{"formula": "hydrogen ingress at the (111) face of molybdenum", "case": "initial state: most stable surface site, final state: most stable subsurface site down to 2.15 Å, moving atom: the most weakly adsorbed of 8 H per cell (15.5 nm⁻²), others remain adsorbed", "xc": "rev-vdW-DF2", "remark": "not checked against measurements; a lower route may have been missed; rough, as the saddle is mainly a motion of other atoms", "zero-point vibrational energy (ZPVE) correction to the barrier height [eV]": 0.02, "prefactor of the rate constant at 300 °C [s⁻¹]": 7.2e+12}
{"formula": "MgO (magnesium monoxide)", "case": "complex formed by a N atom occupying an O lattice site and a N atom occupying an O lattice site, charge +1, spin 1/2, about D2h symmetry, nucleus: O with 6 Mg at 2.06 to 2.15 Å, 3.35 Å from the atom with the most spin, mean of 8 alike", "xc": "PBEsol on HSE06 geometries", "remark": "this charge is never the stable one", "¹⁷O isotropic hyperfine coupling constant [MHz]": -0.71, "¹⁷O anisotropic HFCC A_aniso (A∥ = A_iso + 2A_aniso) [MHz]": -0.62, "¹⁷O quadrupole coupling constant [MHz]": -0.68, "Voronoi atomic spin population ρ [electrons]": 0.003}
{"formula": "AlN (aluminium nitride)", "case": "complex formed by a Ca atom occupying an Al lattice site and a S atom occupying a N lattice site, charge +1, spin 1/2, about Cs symmetry, nucleus: Ca with 4 N at 2.16 to 2.47 Å and 1 S at 2.47 Å, part of the defect, 2.18 Å from the atom with the most spin", "xc": "PBEsol on HSE06 geometries", "CQ(⁴³Ca) [MHz]": 3.38, "Voronoi atomic spin population ρ [electrons]": 0.045}
{"formula": "oxidation by H2O2 in water of the Ge–Si bond in SiGe under native oxide (modeled as a Ge(OSiH3)2(SiH3)-SiH3 cluster)", "case": "stepwise oxidation mechanism, 3 additional explicit waters, etchant concentration 1 mol/L", "xc": "ωB97M-V/C-PCM//B3LYP-D4", "remark": "this method missed its lab check; no saddle was found, so a constrained structure stands in for it; in ωB97M-V/SMD it lies below a neighboring minimum, so is no barrier from that side", "ΔG of TS2 vs. separated reactants (Ge–Si cleavage, 25 °C) [kJ/mol]": 86.1}
{"formula": "interstitial Ti in amorphous SiO2", "case": "total charge +1, EF halfway between the band edges, sample mean over cells with the metal at each cell's lowest-energy site", "xc": "DD-PBE0 on r²SCAN geometries", "remark": "not checked against measurements; a learned potential made the glass", "solution energy (atomic Ti reference) [eV]": -3.87}
{"formula": "c-indium sesquioxide", "case": "complex formed by a Ti atom occupying an In lattice site and a Zn atom occupying an In lattice site, charge +1, spin 1/2, on the In site with 6 O at a mean 2.19 Å and the In site with 6 O at a mean 2.19 Å, about C1 symmetry, nucleus: In with 6 O at 2.12 to 2.26 Å, 2.26 Å from the atom with the most spin", "xc": "DD-PBE0 on HSE06 geometries", "remark": "a lower, rearranged state exists; the isotropic part lacks core polarization", "A_iso(¹¹⁵In) [MHz]": -56.2, "¹¹⁵In anisotropic HF coupling A_aniso (A∥ = A_iso + 2A_aniso) [MHz]": -2.21}
{"formula": "a-Ga-Zn-O (cation ratio Ga:Zn = 2:1)", "case": "O atom (bonded to 2 Ga and 1 Zn at 1.82 to 2.01 Å), quenched sample no. 4, free of defects", "xc": "r²SCAN", "remark": "such values missed their lab check; a learned potential made the glass", "oxygen-17 quadrupolar coupling C_Q [MHz]": 5.22, "η (EFG)": 0.74}
{"formula": "otherwise clean Ge(001)-2×1", "case": "reaction SiCl2* → SiCl* + Cl* (decomposition of an adsorbed fragment; the group's Cl moves to a surface Ge atom that is two bonds from its site) bridging the two atoms of one dimer (Ge and Ge), 2.56 nm² cell", "xc": "transition-state theory on RPBE//r²SCAN+rVV10", "remark": "r2SCAN+rVV10 missed its lab check on barriers", "decadic logarithm of the kinetic constant for passing over the barrier, k in s⁻¹, at 300 °C": 6.2, "decadic logarithm of the kinetic constant for passing over the barrier, k in s⁻¹, at 400 °C": 7.1, "decadic logarithm of the kinetic constant for passing over the barrier, k in s⁻¹, at 500 °C": 7.8}
{"formula": "elementary step SiHCl3* → SiHCl2* + Cl* on CoSi(100) (Co/Si termination) precovered with 1.9 cyclopentadienyl (Cp) per nm²", "case": "cell cross-section 1.56 nm^2", "xc": "r²SCAN+rVV10//rev-vdW-DF2", "remark": "the same calculation in rev-vdW-DF2 missed its lab check on clean surfaces' barriers; any barrier to entering the layer is left out; DFT didn't follow the whole path; the slab's lower magnetic state isn't used", "transition-state energy referenced to the vapor-phase reactant [eV]": -0.47}
{"formula": "α-aluminium oxide", "case": "complex formed by a Hf atom occupying an Al lattice site and an O monovacancy, charge -1, spin 1, about C1 symmetry, nucleus: Al with 5 O at 1.83 to 2.07 Å, 2.65 Å from the atom with the most spin, mean of 2 alike", "xc": "PBEsol on HSE06 geometries", "remark": "the ground state is unsure; the isotropic part lacks core polarization", "isotropic component of the aluminum-27 hyperfine interaction [MHz]": 158, "b(²⁷Al) = (A∥ − A_iso)/2 [MHz]": 7.91}
{"formula": "beta-Ga2O3", "sg": "C2/m", "case": "Mg on Ga's site next to Zn on Ga's site, charge 0, spin 1, on the Ga site with 4 O at a mean 1.84 Å and the Ga site with 6 O at a mean 2.00 Å, about C1 symmetry", "xc": "HSE06", "remark": "the ground state is unsure", "spin population summed over all Ga atoms [electrons]": -0.04, "spin population summed over all Mg atoms [electrons]": 0.00, "spin population summed over all O atoms [electrons]": 2.04, "spin population summed over all Zn atoms [electrons]": 0.01}
{"formula": "wurtzite GaN", "sg": "P63mc", "case": "Si on Ga's site next to interstitial H, net spin 1 μB at charge +1 and 0 μB at charge 0", "xc": "HISS", "remark": "one charge is never the lowest (negative U); the pair isn't bound at some charges; such values missed their lab check", "emission linewidth at 0 K for electron capture by the +1 charge state [eV]": 0.61}
{"formula": "a-In-Zn-O (cation ratio In:Zn = 1:3)", "case": "O atom (bonded to 1 In and 3 Zn at 1.92 to 2.19 Å), quenched sample no. 6, free of defects", "xc": "HSE06 on r²SCAN geometries", "remark": "such values missed their lab check; a learned potential made the glass", "oxygen-17 quadrupolar coupling C_Q [MHz]": 2.11}
{"formula": "amorphous In-Ga-Zn oxide (In:Ga:Zn = 10:1:1)", "case": "O atom (bonded to 3 In and 1 Ga; 3.26 Å from the defect) at an O vacancy (charge +2; the missing O was bonded to 4 In; nearest metals In at 2.0 Å, In at 2.2 Å, In at 2.3 Å, In at 2.3 Å and Ga at 3.4 Å)", "xc": "HSE06 on r²SCAN geometries", "remark": "such values missed their lab check; a learned potential made the glass", "oxygen-17 quadrupolar coupling C_Q [MHz]": -2.28}
{"formula": "gaseous Pd(OAc)2", "case": "name: bis(acetato)palladium", "xc": "G0W0@ωB97X-D3(BJ)//ωB97X-D3(BJ)", "remark": "not checked against measurements", "IE of occupied level 1, numbered from the top with degenerate levels merged [eV]": 9.7, "IE of occupied level 2, numbered from the top with degenerate levels merged [eV]": 10.0, "IE of occupied level 3, numbered from the top with degenerate levels merged [eV]": 10.3, "IE of occupied level 4, numbered from the top with degenerate levels merged [eV]": 11.0, "IE of occupied level 5, numbered from the top with degenerate levels merged [eV]": 11.0, "IE of occupied level 6, numbered from the top with degenerate levels merged [eV]": 11.6}
{"formula": "pristine wurtzite ZnO(10-10)", "case": "surface O atom (bonded to 3 Zn, and to Ti of the adsorbate; level with the adsorbate-free surface's top heavy atom; one of 2 alike) beside the adsorbed product of the step Ti(OiPr)4 → Ti(OiPr)3* + OiPr*, at a coverage of 0.75/nm²", "xc": "r²SCAN on r²SCAN+rVV10 geometries", "remark": "the product may have lower forms", "initial-state Bader charge of O (no core hole) [e]": -1.24, "QTAIM charge of O in the presence of the core hole, including the hole's charge [e]": -0.80, "initial-state ΔBE(O 1s) range across like atoms (max − min) [eV]": 0.17}